First-principles data

formula  space group  system  theory  remark  result
orthorhombic Na$_2$CuH$_3$  #64  Sm$_\text{Na}$, site 8f at 0 0.05 0.15  HSE06 hybrid DFT  4f levels left out  (2+/+) thermodynamic transition level above the valence band edge 1.80 eV; (2+/+) thermodynamic transition level below the conduction band edge 1.85 eV; (+/0) thermodynamic transition level above the valence band edge 2.64 eV; (+/0) thermodynamic transition level below the conduction band edge 1.01 eV; (0/−) thermodynamic transition level above the valence band edge 3.14 eV; (0/−) thermodynamic transition level below the conduction band edge 0.51 eV
monoclinic La$_6$SiSe$_2$S$_3$  #12  (11$\bar{2}$) slab, terminated by La$_6$SiSe$_2$S$_3$ over La$_6$SiSe$_2$S$_3$  r2SCAN+rVV10  -  surface energy σ 0.79 J m⁻²
TiV7O12  P1  (010) surface, ending in 1.5 O (out of 2 O) over 2 O, 2 V and Ti and, on the other side, ending in 0.5 O (out of 2 O) over 2 O, 2 V and 2 V  r2SCAN meta-GGA  -  mean surface energy γ 1.65 J m⁻²; azimuthally averaged mean surface stress (tensile > 0) 1.3 N/m
hexagonal Zr$_5$Al$_3$C  #193  (10$\bar{1}$1) slab, terminated by half a layer of ZrAl over Zr  r2SCAN meta-GGA  -  E$_{vac}$ − E$_F$ 3.44 eV
Cu2CdGeTe2S2  C2  S on Te's site, in the growth that favours it most  r2SCAN with HSE06 band edges  -  midgap formation energy 0.17 eV
benitoite-type BaSi$_4$O$_9$  -  As$_\text{Si}$, site 6k at 0.45 0.03 0.25, in the growth that favours it most  r2SCAN with HSE06 band edges  -  defect formation energy at the valence band maximum (q = +1) -1.36 eV; defect formation energy at the valence band maximum (q = 0) 2.31 eV; defect formation energy at the valence band maximum (q = -1) 5.37 eV
Zr$_{3.75}$La$_{1.25}$Si$_4$  #92  substitutionally disordered alloy  r2SCAN meta-GGA  -  ΔE$_f$ -0.76 eV per atom
triclinic arsenic(III) selenide (As$_2$Se$_3$)  #2  Br$_\text{Se}$, site 2i at 0.32 0.78 0.89  r2SCAN+rVV10 with HSE06 band edges  -  number of unpaired electrons per defect of charge +1 0.00; number of unpaired electrons per defect of charge 0 1; number of unpaired electrons per defect of charge -1 0.00
rhombohedral barium titanium oxide  -  Cr$_\text{i}$  r2SCAN with HSE06 band edges  further charges may be stable  number of unpaired electrons per defect of charge +6 0.00; number of unpaired electrons per defect of charge +5 1; number of unpaired electrons per defect of charge +4 2; number of unpaired electrons per defect of charge +3 3; number of unpaired electrons per defect of charge +2 4
orthorhombic Bi2Se3  Pnma  Pb on Bi's site, site 4c at 0.01 0.25 0.17, in the growth that favours it most  r2SCAN+rVV10 with HSE06 band edges  -  defect formation energy at the valence band maximum (q = +1) 0.28 eV; defect formation energy at the valence band maximum (q = 0) 1.04 eV; defect formation energy at the valence band maximum (q = -1) 1.10 eV
triclinic Y$_2$Co(SO$_4$)$_2$(TeO$_3$)$_2$  #2  (001) slab, terminated by Y over O, from the bulk band edges  HSE06 hybrid DFT  -  CBM depth below vacuum 2.81 eV
orthorhombic C$_8$H$_6$CdCl$_2$N$_4$  #63  -  r2SCAN+rVV10  -  distance to the convex hull 308 meV per atom; cohesive energy (E$_{coh}$) 4.79 eV per atom; mass density 2.26 g/cc